r²SCAN shifted to the HSE06 gap gives Li3In3RhO8 in R-3m, no. 166 a n(E ⊥ c) at 589 nm of 2.13 and a refractive index nc at 589 nm of 2.32.